1. NpCu$_2$Ge$_2$ in #139, Ag replacing Cu (Ag$_{\mathrm{Cu}}$), 1/10 substitution: DFT-LDA density of states within about 0.4 eV of the Fermi level 1.571 states/eV per atom, spin polarisation near the Fermi level 83.12 %, net spin moment of the cell 19.35 μB, largest spin moment on one atom 3.528 μB
2. MgScRhPd in #216, (1 1 0) surface, 6.7 Å thick film: vdW-DF3-opt1 density of states within about 0.2 eV of the Fermi level 0.507 states/eV per atom
3. dititanium carbide in #141: TM density of states within about 0.4 eV of the Fermi level 0.514 states/eV per atom
4. Ca2N2I in C2/c, (010) surface, 6.1 Å film: DFT (PBEsol) surface energy 0.55 J/m2
5. MoPt$_4$ in #87: r2SCAN meta-GGA volume 15.2 Å³/atom
6. ScRhAs in #62: PET-MAD-S 1.6 (machine-learned potential) lowest optical phonon at the zone centre (negative if imaginary) 84.59 cm⁻¹
7. PtPd$_2$Ag$_3$ in #164, neutral Ag vacancy defect (Vac$_{\mathrm{Ag}}$), 36-atom simulation cell, with respect to the elemental phases: r2SCAN meta-GGA formation energy 1.28 eV
8. Sc$_3$TeSe in #11: HSE06 hybrid DFT density of states within about 0.2 eV of the Fermi level 0.497 states/eV per atom